DFT results

At the RPBE//r²SCAN+rVV10 level, the reaction 2 As (top layer) → As2(g) + a dimer vacancy (desorption of a group V dimer) at the two atoms of one dimer (bare As and bare As) on clean In$_{0.5}$Ga$_{0.5}$As(001)-(2×4)β2 (top-layer dimer, 2.75 nm² cell) (remark: not checked against measurements; for the first to leave a perfect terrace; one random arrangement of the alloy) shows a net reaction energy to the desorbed, separated products of 2.25 eV. According to optB88-vdW//rev-vdW-DF2, the elementary step RhI$_2$* + * → RhI* + I* on Rh(111) (remark: this method puts whole depositions too far uphill) has a ΔE$_{rxn}$ (species adsorbed separately) of 0.26 eV.